Computed values

HfPdCuGa (F-43m) by HISS -> density of states within about 0.2 eV of the Fermi level 0.234 states/eV per atom, mean Fermi velocity 6.663 10⁵ m/s
TaRuAl (I4mm) by DFT (r2SCAN) -> density of states within about 0.2 eV of the Fermi level 0.391 states/eV per atom, mean Fermi velocity 3.435 10⁵ m/s, Drude plasma energy (mean over directions) 2.892 eV, Drude plasma energy (in the basal plane) 2.542 eV, Drude plasma energy (along c) 3.488 eV, resistivity times mean free path, ρλ (mean over directions) 24.38 10⁻¹⁶ Ω m²
Sc2Ru3Pt (R-3m) by DFT (r2SCAN) -> density of states within about 0.2 eV of the Fermi level 0.637 states/eV per atom
YCuMnGe2 (I-4m2) by hybrid DFT (HSE06) -> density of states within about 0.2 eV of the Fermi level 0.306 states/eV per atom, spin polarisation near the Fermi level -45.51 %, largest spin moment on one atom 4.072 μB
LaAuSi2 (R-3m) by PBEsol+SOC -> density of states within about 0.2 eV of the Fermi level 0.195 states/eV per atom, mean Fermi velocity 4.225 10⁵ m/s
Pd2ZnAl (P4/mmm) by MS-B86bl -> density of states within about 0.2 eV of the Fermi level 0.362 states/eV per atom, mean Fermi velocity 8.115 10⁵ m/s
LaAlSn (P-6m2) by hybrid DFT (HSE06) -> density of states within about 0.2 eV of the Fermi level 0.127 states/eV per atom
B2 LaIn by DFT-PBEsol -> density of states within about 0.2 eV of the Fermi level 0.584 states/eV per atom, mean Fermi velocity 3.277 10⁵ m/s, Drude plasma energy (mean over directions) 3.098 eV, resistivity times mean free path, ρλ (mean over directions) 30.78 10⁻¹⁶ Ω m²
Sc2S (P4/nmm), ε_biax = +0.75% in the (100) plane by DFT-PBEsol -> density of states within about 0.2 eV of the Fermi level 0.862 states/eV per atom, energy relative to the unstrained cell 0.891 meV/atom, mean in-plane stress, positive in tension 0.856 GPa
Mo2InC (P-6m2) by BLYP -> density of states within about 0.2 eV of the Fermi level 0.595 states/eV per atom, mean Fermi velocity 3.523 10⁵ m/s
SrNi2As2 (P-3m1) by hybrid DFT (HSE06) -> density of states within about 0.2 eV of the Fermi level 0.448 states/eV per atom
Zr5TaSi4 (P4/m) by r2SCAN+SOC -> density of states within about 0.2 eV of the Fermi level 0.597 states/eV per atom
Ru4SnN2O (P-6m2) by hybrid DFT (HSE06) -> density of states within about 0.2 eV of the Fermi level 0.524 states/eV per atom
W2Rh2CuAl3 (P4mm) by HSE12s+SOC -> density of states within about 0.2 eV of the Fermi level 0.408 states/eV per atom
LuScZnIn (I4/mmm) by optB88-vdW -> density of states within about 0.2 eV of the Fermi level 0.738 states/eV per atom
W3VCN (Imm2) by rev-vdW-DF2 -> density of states within about 0.2 eV of the Fermi level 0.407 states/eV per atom
Ta3Mn2Fe (P4/mmm) by DFT (r2SCAN) -> density of states within about 0.2 eV of the Fermi level 0.526 states/eV per atom, spin polarisation near the Fermi level 58.98 %, shear modulus (Hill average) 109.4 GPa, Young's modulus (Hill average) 285.0 GPa, elastic constant C11 443.4 GPa, elastic constant C12 135.9 GPa
NiAs-type ScTe (P63/mmc), -2% uniaxial strain along [1-100] by HISS -> density of states within about 0.2 eV of the Fermi level 0.465 states/eV per atom, mean Fermi velocity 5.107 10⁵ m/s, uniaxial stress, positive in tension -1.493 GPa
Zr2Ta2Rh (I4/mmm) by DFT-PBEsol -> density of states within about 0.2 eV of the Fermi level 0.971 states/eV per atom, shear modulus (Hill average) 56.21 GPa, Young's modulus (Hill average) 151.6 GPa, elastic constant C11 229.6 GPa, elastic constant C12 134.7 GPa, elastic constant C13 134.2 GPa
Hf4AlSiC2 (P-6m2), lattice fixed to that of Ti4AlSiC2 by hybrid DFT (HSE06) -> density of states within about 0.2 eV of the Fermi level 0.264 states/eV per atom
W3Se4Te2 (P-3m1), lattice fixed to that of Zr3Se4Te2 by rev-vdW-DF2 -> density of states within about 0.2 eV of the Fermi level 0.592 states/eV per atom
ordered PtSi0.25Ge0.75 (Cm) by DFT-PBEsol -> density of states within about 0.2 eV of the Fermi level 0.354 states/eV per atom, shear modulus (Hill average) 37.77 GPa, Young's modulus (Hill average) 104.2 GPa, Poisson's ratio (Hill average) 0.380, longitudinal speed of sound in a polycrystal 3.922 km/s, transverse speed of sound in a polycrystal 1.726 km/s
NiCu2Sn2 (P-6m2) by hybrid DFT (HSE06) -> density of states within about 0.2 eV of the Fermi level 0.194 states/eV per atom
B2 CoFe (Pm-3m), +2.4% biaxial strain in the (110) plane by r2SCAN+rVV10 -> density of states within about 0.2 eV of the Fermi level 0.316 states/eV per atom, mean Fermi velocity 6.880 10⁵ m/s, spin polarisation near the Fermi level -17.81 %, largest spin moment on one atom 3.125 μB, energy relative to the unstrained cell 16.21 meV/atom, mean in-plane stress, positive in tension 9.238 GPa [expt.: unstrained CoFe (Pm-3m): ordered moment 2.8 μB (for Fe, ordered alloy, approximate, neutron diffraction and magnetization)]
Ti2MoCu (P4/mmm), on the lattice of Ti2MoAl by hybrid DFT (HSE06) -> density of states within about 0.2 eV of the Fermi level 0.708 states/eV per atom, mean Fermi velocity 4.219 10⁵ m/s
Mo2PtCu (Pmm2) by DFT (r2SCAN) -> density of states within about 0.2 eV of the Fermi level 0.547 states/eV per atom, mean Fermi velocity 4.093 10⁵ m/s
Ti2GaB6 (R-3m) by r2SCAN+SOC -> density of states within about 0.2 eV of the Fermi level 0.189 states/eV per atom
NaLiHgF6 (P312) by HSEsol -> density of states within about 0.2 eV of the Fermi level 0.969 states/eV per atom
NbSi4C5 (I-4) by hybrid DFT (HSE06) -> density of states within about 0.2 eV of the Fermi level 0.280 states/eV per atom, shear modulus (Hill average) 94.95 GPa, Young's modulus (Hill average) 248.6 GPa, elastic constant C11 285.9 GPa, elastic constant C12 188.1 GPa, elastic constant C13 168.9 GPa
Nb2VB4 (Immm) by DFT (LDA) -> density of states within about 0.2 eV of the Fermi level 0.384 states/eV per atom
La2SbO2 (I4/mmm) by OFR2 -> density of states within about 0.2 eV of the Fermi level 0.178 states/eV per atom
ordered In0.25Al0.75Sb (I4/mmm) by SCAN -> density of states within about 0.2 eV of the Fermi level 0.520 states/eV per atom